1. gas-phase reaction HfCl3(O2CH) → HfCl3 + O2CH: ωB97M(2)//PBE0-D3(BJ) (remark: not checked against measurements) bond dissociation enthalpy, ΔH_298 543.3 kJ mol⁻¹
2. amorphous InGaZnO4, metal with the most spin at an O vacancy (charge +1): r2SCAN (remark: not checked against measurements; a learned potential made the glass; the isotropic part lacks core polarization; such forms are almost never the stable ones; some sites may ionize in a larger cell) isotropic ⁶⁷Zn hyperfine coupling (mean over 4 sites where that is Zn) 431 MHz, isotropic ⁶⁷Zn hyperfine coupling (lowest of 4 sites where that is Zn) 310 MHz, isotropic ⁶⁷Zn hyperfine coupling (highest of 4 sites where that is Zn) 721 MHz, scatter (1σ) of the isotropic ⁶⁷Zn hyperfine coupling (over 4 sites where that is Zn) 194 MHz
3. ZrC (Fm-3m), Cu migration by the vacancy mechanism, on C's site, paired with a vacancy of C: optB86b-vdW on r2SCAN geometries (remark: not checked against measurements) impurity–vacancy binding energy (positive if attractive) 0.11 eV
4. SiFN(CH3)2 adsorbed on Si-terminated C54-TiSi2(111): r2SCAN+rVV10//rev-vdW-DF2 (remark: the same calculation in rev-vdW-DF2 missed its lab check) formation energy with respect to gaseous CH4, NH3, SiH4, HF and H2 -0.19 eV
5. a-In2O3, O atom (bonded to 4 In at 2.12 to 2.22 Å), pristine, quenched model 2: LAK on r2SCAN geometries (remark: such values missed their lab check; a learned potential made the glass) oxygen-17 quadrupolar coupling C_Q -1.99 MHz
6. InPdLu (P-62m, no. 189), no grain boundaries, completely diffuse surface scattering, orientation average: r2SCAN + a Boltzmann size-effect model (remark: not checked against measurements; its bulk resistivity comes from a calculation that missed its lab check; the phonons aren't converged) electrical resistivity at T = 295 K for a square cross-section interconnect line with 5 nm width 87.5 micro-ohm cm, electrical resistivity at T = 295 K for a square cross-section interconnect line with 10 nm width 66.3 micro-ohm cm, electrical resistivity at T = 295 K for a square cross-section interconnect line with 20 nm width 55.6 micro-ohm cm, electrical resistivity at T = 295 K for a square cross-section interconnect line with 50 nm width 49.6 micro-ohm cm
7. hydroxylated (101) face of α-cristobalite SiO2 with 4.9 OH nm⁻² present as single silanols, band of the O-H stretch of OH bonded to Hf and Si (one mode per cell) at the reacting site after the step O-H* + Hf(OMe)4 → O-Hf(OMe)3* + MeOH, slab model with a cell area of 1.6 nm²: r2SCAN+rVV10 (remark: the product may have lower forms) d_avg of the bonds involved in the stretching mode 0.970 angstrom, bond-parallel Cartesian force constant k∥ between the two bonded atoms 45.9 eV/Å²
8. 3C-SiC (F-43m, no. 216), interstitial phosphorus atom (P_i), N_defect = 1e20 cm^-3, charge state +5, free-carrier scattering omitted: HSE06 (partly with r2SCAN force constants) + T-matrix and Boltzmann transport (remark: the same calculation in r2SCAN missed its lab check on dopants that give free carriers; the defect's scattering is probably a little low; may not be converged in the phonon mesh) phonon thermal conductivity at 300 K with mean free paths limited to 20 nm by boundary scattering 26.5 W m-1 K-1, phonon thermal conductivity at 300 K with mean free paths limited to 100 nm by boundary scattering 57.2 W m-1 K-1, phonon thermal conductivity at 300 K with mean free paths limited to 1000 nm by boundary scattering 119 W m-1 K-1